Calculated properties

| compound | space group | method | remark | result |
|---|---|---|---|---|
| Ir8Fe | I4/mmm | r2SCAN meta-GGA | - | equilibrium crystal shape (ECS) elongation 1; flatness of the Wulff construction 1.01; surface area fraction of the dominant form on the equilibrium crystal shape 62 %; area-averaged γ of the equilibrium crystal shape (ECS) 2.592 J/m2; 5 nm particle formation energy 0.268 eV atom⁻¹; Wadell sphericity of the Wulff polyhedron 0.93 |
| La5Sr3Li4O12 | Pm | r²SCAN+rVV10 | with most of the surface rearranged | equilibrium crystal shape (ECS) elongation 1.08; flatness of the Wulff construction 1.076; surface area fraction of the dominant form on the equilibrium crystal shape 22 %; area-averaged γ of the equilibrium crystal shape (ECS) 0.95 J/m2; 5 nm particle formation energy -2.972 eV atom⁻¹; Wadell sphericity of the Wulff polyhedron 0.91 |
| HT-clinoenstatite magnesium metasilicate | - | r2SCAN meta-GGA | - | equilibrium crystal shape (ECS) elongation 1.34; flatness of the Wulff construction 1.14; surface area fraction of the dominant form on the equilibrium crystal shape 56 %; area-averaged γ of the equilibrium crystal shape (ECS) 1.27 J/m2; 5 nm particle formation energy -2.953 eV atom⁻¹; Wadell sphericity of the Wulff polyhedron 0.887 |
| MgCd2ZnSe4 | I-4 | r²SCAN+rVV10 | - | equilibrium crystal shape (ECS) elongation 1; flatness of the Wulff construction 1; surface area fraction of the dominant form on the equilibrium crystal shape 67 %; area-averaged γ of the equilibrium crystal shape (ECS) 0.53 J/m2; 5 nm particle formation energy -0.811 eV atom⁻¹; Wadell sphericity of the Wulff polyhedron 0.90 |
| CuSr | P6_3/mmc | r²SCAN+rVV10 | - | equilibrium crystal shape (ECS) elongation 1; flatness of the Wulff construction 1.82; surface area fraction of the dominant form on the equilibrium crystal shape 37 %; area-averaged γ of the equilibrium crystal shape (ECS) 0.61 J/m2; 5 nm particle formation energy 0.104 eV atom⁻¹; Wadell sphericity of the Wulff polyhedron 0.90 |
| BiGa2As | I-42d | r²SCAN+rVV10 | - | equilibrium crystal shape (ECS) elongation 1.04; flatness of the Wulff construction 1; surface area fraction of the dominant form on the equilibrium crystal shape 51 %; area-averaged γ of the equilibrium crystal shape (ECS) 0.661 J/m2; 5 nm particle formation energy -0.048 eV atom⁻¹; Wadell sphericity of the Wulff polyhedron 0.95 |
| CuHg2BS4 | I-4 | r²SCAN+rVV10 | - | equilibrium crystal shape (ECS) elongation 1; flatness of the Wulff construction 1.16; surface area fraction of the dominant form on the equilibrium crystal shape 70 %; area-averaged γ of the equilibrium crystal shape (ECS) 0.48 J/m2; 5 nm particle formation energy -0.250 eV atom⁻¹; Wadell sphericity of the Wulff polyhedron 0.91 |
| DyCoO3 (dysprosium cobaltate) | Pnma | r2SCAN meta-GGA | - | equilibrium crystal shape (ECS) elongation 1.009; flatness of the Wulff construction 1.02; surface area fraction of the dominant form on the equilibrium crystal shape 58 %; area-averaged γ of the equilibrium crystal shape (ECS) 1.83 J/m2; 5 nm particle formation energy -2.494 eV atom⁻¹; Wadell sphericity of the Wulff polyhedron 0.93 |
| Zr3Hf2N4 | P-3m1 | r²SCAN+rVV10 | - | equilibrium crystal shape (ECS) elongation 1; flatness of the Wulff construction 1; area-averaged γ of the equilibrium crystal shape (ECS) 1.96 J/m2; 5 nm particle formation energy -1.578 eV atom⁻¹; Wadell sphericity of the Wulff polyhedron 0.84 |
| Sn2ZnHgAs4 | I-4 | r²SCAN+rVV10 | - | equilibrium crystal shape (ECS) elongation 1.12; flatness of the Wulff construction 1; area-averaged γ of the equilibrium crystal shape (ECS) 0.70 J/m2; 5 nm particle formation energy 0.007 eV atom⁻¹; Wadell sphericity of the Wulff polyhedron 0.97; A({001})/A_total from the Wulff construction 3.9 % |
| MnBa2Se3 | Pnma | r²SCAN+rVV10 | - | equilibrium crystal shape (ECS) elongation 1.014; flatness of the Wulff construction 1.12; surface area fraction of the dominant form on the equilibrium crystal shape 33 %; area-averaged γ of the equilibrium crystal shape (ECS) 0.62 J/m2; 5 nm particle formation energy -1.791 eV atom⁻¹ |
| In2CdGeN4 | I-42m | r2SCAN meta-GGA | - | equilibrium crystal shape (ECS) elongation 1; flatness of the Wulff construction 1.13; surface area fraction of the dominant form on the equilibrium crystal shape 35 %; area-averaged γ of the equilibrium crystal shape (ECS) 1.61 J/m2; 5 nm particle formation energy 0.096 eV atom⁻¹; Wadell sphericity of the Wulff polyhedron 0.928 |